r²SCAN+rVV10 run on NiGeO3 (0001) surface (space group R-3, rhombohedral), 13.6 Å thick finished: electron affinity χ = 3.49 eV
r2SCAN run on TaLaN2O (010) surface (space group P21/m, monoclinic), 7.8 Å thick finished: E_vac − E_VBM = 4.40 eV
r²SCAN+SOC run on SrMg2Pt intermetallic (space group Cmcm, orthorhombic), (001) surface, 4.1 Å thick finished: electron work function = 3.18 eV
r2SCAN run on Ba3In2Bi2Sb2 (barium indium bismuth antimonide) (space group Cm, monoclinic) finished: average bond length from Bi to its 3 closest atoms = 3.157 Å, average bond length from Sb to its 3 closest atoms = 3.111 Å